DFT results

Task: estimate the PBEsol result for Si: silicon with 2 Al and 1 As added, and 1 Si removed, in charge state +2, structure 4e5c76.
Answer: energy from the start -1.07 eV